Calculated properties

Compound, Symmetry, System, Functional, Remark, WF [eV]
CrIr(100) surface, Pmma, 8.3 Å thick film, DFT-PBEsol, -, 5.12
ordered Hf0.4Zr0.6C(100) surface, C2/m, 14.2 Å thick film, HISS, -, 3.61
NbV3Te8, R-3m, "sheet, 1 layer", r²SCAN+rVV10, "doubtful: the cells may differ in a second way, such as a distortion that only some of them made, so their differences needn't come from the stated change", 4.87
Co3NiO8, R-3m, "free-standing 2D crystal, 2-layer slab", DFT-r2SCAN, -, 8.10
NbV2Mo(110) surface, P4/mmm, 6.5 Å thick film, optB88-vdW, -, 4.96
NbAu2(001) surface, Cmcm, 9.6 Å thick film, r²SCAN+SOC, "doubtful: the cells may differ in a second way, such as a distortion that only some of them made, so their differences needn't come from the stated change", 4.91
ScZrS, P4/nmm, "(100) surface, 7.2 Å film", r²SCAN+SOC, -, 3.28
ordered Hf0.5Ti0.5Pd2Al(11-20) surface, P-6m2, 6.3 Å thick film, r²SCAN+D3(BJ), -, 4.52
ordered Zr0.5Ti0.5MoC2(010) surface, C2/m, 7.7 Å thick film, HISS, -, 3.63
Ti3Cu2Al4(001) surface, C2/m, 20.3 Å thick film, optB88-vdW, -, 4.45
GdB2, P6/mmm, "(11-20) surface, 8.2 Å film", DFT-PBEsol, -, 2.89
Ti3Nb2C4(001) surface, C2/m, 19.6 Å thick film, HISS, -, 3.38